Computed values

Calculations on Sr2CaAs2 (Ibam, No. 72) (300 K) with r2SCAN+rVV10 yield a lattice heat conductivity of 1.6 W/mK, a κ_lat without phonon-isotope scattering of 1.6 W/mK, a lattice thermal conductivity of a polycrystal with 100 nm grains of 1.3 W/mK, a thermal diffusivity of the lattice of 1.3 mm²/s, a constant-volume volumetric heat capacity ρc_v of 1.26 MJ/(m³ K) and a heat-capacity-weighted anharmonic phonon linewidth as a percentage of frequency of 2.9.
With r2SCAN+rVV10, we obtain for ZnCl2 (P42/nmc) (at 300 K) a κ_lat (a axis) of 4.0 W/mK, a phonon thermal conductivity along b of 4.0 W/mK and a c-axis phonon thermal conductivity kph of 0.49 W/mK.
With r2SCAN+rVV10, we obtain for BaTeS3 (Pnma) (at 300 K) a lattice heat conductivity of 0.74 W/mK, a κ_lat without phonon-isotope scattering of 0.75 W/mK, a lattice thermal conductivity of a polycrystal with 100 nm grains of 0.64 W/mK, a thermal diffusivity of the lattice of 0.54 mm²/s, a constant-volume volumetric heat capacity ρc_v of 1.37 MJ/(m³ K) and a heat-capacity-weighted anharmonic phonon linewidth as a percentage of frequency of 5.8.
With r2SCAN, we obtain for SrGeOS2 (P2_12_12_1, No. 19) (300 K) a κ_lat (a axis) of 2.0 W/mK, a phonon thermal conductivity along b of 1.2 W/mK and a c-axis phonon thermal conductivity kph of 1.1 W/mK.
With r2SCAN+rVV10, we obtain for SeO2 (P4_2/mbc, No. 135) (300 K) a lattice heat conductivity of 2.5 W/mK, a κ_lat without phonon-isotope scattering of 2.5 W/mK, a lattice thermal conductivity of a polycrystal with 100 nm grains of 2.2 W/mK, a thermal diffusivity of the lattice of 1.2 mm²/s, a constant-volume volumetric heat capacity ρc_v of 2.16 MJ/(m³ K) and a heat-capacity-weighted anharmonic phonon linewidth as a percentage of frequency of 3.1.
With r2SCAN, we obtain for YbTaO4 (P2/c, No. 13) (300 K) a lattice heat conductivity of 6.2 W/mK, a κ_lat without phonon-isotope scattering of 6.2 W/mK, a lattice thermal conductivity of a polycrystal with 100 nm grains of 4.4 W/mK, a thermal diffusivity of the lattice of 2.3 mm²/s, a constant-volume volumetric heat capacity ρc_v of 2.66 MJ/(m³ K) and a heat-capacity-weighted anharmonic phonon linewidth as a percentage of frequency of 2.0.
Calculations on Pr2Sn2O7 pyrochlore (300 K) with r2SCAN yield a lattice heat conductivity of 6.1 W/mK, a κ_lat without phonon-isotope scattering of 6.1 W/mK, a lattice thermal conductivity of a polycrystal with 100 nm grains of 3.3 W/mK, a thermal diffusivity of the lattice of 2.6 mm²/s, a constant-volume volumetric heat capacity ρc_v of 2.37 MJ/(m³ K) and a heat-capacity-weighted anharmonic phonon linewidth as a percentage of frequency of 2.5.
With r2SCAN, we obtain for HfFeIrAl (F-43m, No. 216) (300 K) a lattice heat conductivity of 25 W/mK, a κ_lat without phonon-isotope scattering of 26 W/mK, a lattice thermal conductivity of a polycrystal with 100 nm grains of 12 W/mK, a thermal diffusivity of the lattice of 9.6 mm²/s, a constant-volume volumetric heat capacity ρc_v of 2.61 MJ/(m³ K) and a heat-capacity-weighted anharmonic phonon linewidth as a percentage of frequency of 0.29.
With r2SCAN+rVV10, we obtain for Bi-I (300 K) (remark: metallic, and in good metals electrons carry most of the heat; the lattice part leaves out scattering by electrons, so may be too high) a lattice heat conductivity of 3.3 W/mK, a κ_lat without phonon-isotope scattering of 3.3 W/mK, a lattice thermal conductivity of a polycrystal with 100 nm grains of 2.6 W/mK, a thermal diffusivity of the lattice of 2.9 mm²/s, a constant-volume volumetric heat capacity ρc_v of 1.15 MJ/(m³ K) and a heat-capacity-weighted anharmonic phonon linewidth as a percentage of frequency of 1.3. As measured, it has a thermal conductivity of 7.87 W/(m K) (α-As type).
Calculations on CuRuTeO6 (C2/c, No. 15) (300 K) with r2SCAN yield a lattice heat conductivity of 5.5 W/mK, a κ_lat without phonon-isotope scattering of 5.5 W/mK, a lattice thermal conductivity of a polycrystal with 100 nm grains of 4.0 W/mK, a thermal diffusivity of the lattice of 2.0 mm²/s, a constant-volume volumetric heat capacity ρc_v of 2.80 MJ/(m³ K) and a heat-capacity-weighted anharmonic phonon linewidth as a percentage of frequency of 2.1.
With r2SCAN+rVV10, we obtain for MgZnSe2 (P3m1, No. 156) (300 K) a κ_lat (a axis) of 14 W/mK, a phonon thermal conductivity along b of 14 W/mK and a c-axis phonon thermal conductivity kph of 12 W/mK.
With r2SCAN, we obtain for In2TeO6 (Pnnm, No. 58) (600 K) a κ_lat (a axis) of 4.0 W/mK, a phonon thermal conductivity along b of 7.2 W/mK and a c-axis phonon thermal conductivity kph of 5.6 W/mK.
With r2SCAN, we obtain for ZnPdPt2O6 (Cmmm, No. 65) (300 K) a κ_lat (a axis) of 19 W/mK, a phonon thermal conductivity along b of 14 W/mK and a c-axis phonon thermal conductivity kph of 29 W/mK.
Calculations on SrNi2TeO6 (R3, No. 146) (300 K) with r2SCAN+U yield a κ_lat (a axis) of 5.2 W/mK, a phonon thermal conductivity along b of 5.2 W/mK and a c-axis phonon thermal conductivity kph of 4.0 W/mK.
Calculations on Co3V2O8 (Cmc2_1, No. 36) (600 K) with r2SCAN+U yield a κ_lat (a axis) of 3.5 W/mK, a phonon thermal conductivity along b of 3.1 W/mK and a c-axis phonon thermal conductivity kph of 3.9 W/mK.
Calculations on InBS2 (R-3m, No. 166) (300 K) with r2SCAN yield a lattice heat conductivity of 0.69 W/mK, a κ_lat without phonon-isotope scattering of 0.70 W/mK, a lattice thermal conductivity of a polycrystal with 100 nm grains of 0.67 W/mK, a thermal diffusivity of the lattice of 0.43 mm²/s, a constant-volume volumetric heat capacity ρc_v of 1.60 MJ/(m³ K) and a heat-capacity-weighted anharmonic phonon linewidth as a percentage of frequency of 7.8.
With r2SCAN, we obtain for Ba4AlSbO8 (Cmmm) (at 600 K) a lattice heat conductivity of 2.5 W/mK, a κ_lat without phonon-isotope scattering of 2.5 W/mK, a lattice thermal conductivity of a polycrystal with 100 nm grains of 2.0 W/mK, a thermal diffusivity of the lattice of 0.99 mm²/s, a constant-volume volumetric heat capacity ρc_v of 2.56 MJ/(m³ K) and a heat-capacity-weighted anharmonic phonon linewidth as a percentage of frequency of 5.9.
With r2SCAN+rVV10, we obtain for demicheleite-(Cl) (BiSCl) (300 K) a lattice heat conductivity of 1.4 W/mK, a κ_lat without phonon-isotope scattering of 1.4 W/mK, a lattice thermal conductivity of a polycrystal with 100 nm grains of 1.1 W/mK, a thermal diffusivity of the lattice of 0.92 mm²/s, a constant-volume volumetric heat capacity ρc_v of 1.52 MJ/(m³ K) and a heat-capacity-weighted anharmonic phonon linewidth as a percentage of frequency of 3.9.
Calculations on CaRu2O6 (P-31m, No. 162) (600 K) with r2SCAN yield a lattice heat conductivity of 4.1 W/mK, a κ_lat without phonon-isotope scattering of 4.1 W/mK, a lattice thermal conductivity of a polycrystal with 100 nm grains of 3.4 W/mK, a thermal diffusivity of the lattice of 1.4 mm²/s, a constant-volume volumetric heat capacity ρc_v of 3.03 MJ/(m³ K) and a heat-capacity-weighted anharmonic phonon linewidth as a percentage of frequency of 2.9.
With r2SCAN, we obtain for Sr2Hf7O16 (R-3) (at 600 K) a lattice heat conductivity of 3.2 W/mK, a κ_lat without phonon-isotope scattering of 3.2 W/mK, a lattice thermal conductivity of a polycrystal with 100 nm grains of 2.6 W/mK, a thermal diffusivity of the lattice of 1.0 mm²/s, a constant-volume volumetric heat capacity ρc_v of 3.08 MJ/(m³ K) and a heat-capacity-weighted anharmonic phonon linewidth as a percentage of frequency of 5.1.
With r2SCAN+rVV10, we obtain for Sr2CuO2Br2 (I4/mmm) (at 600 K) a κ_lat (a axis) of 2.6 W/mK, a phonon thermal conductivity along b of 2.6 W/mK and a c-axis phonon thermal conductivity kph of 0.58 W/mK.
With r2SCAN+U, we obtain for MnAuO3 (P2_1/m, No. 11) (300 K) a κ_lat (a axis) of 15 W/mK, a phonon thermal conductivity along b of 35 W/mK and a c-axis phonon thermal conductivity kph of 21 W/mK.
Calculations on K3CeY2Se6 (C2/m, No. 12) (600 K) with r2SCAN+rVV10 yield a κ_lat (a axis) of 2.2 W/mK, a phonon thermal conductivity along b of 2.0 W/mK and a c-axis phonon thermal conductivity kph of 1.2 W/mK.
With r2SCAN, we obtain for BaSrF4 (I41/amd) (at 300 K) a κ_lat (a axis) of 4.6 W/mK, a phonon thermal conductivity along b of 4.6 W/mK and a c-axis phonon thermal conductivity kph of 4.9 W/mK.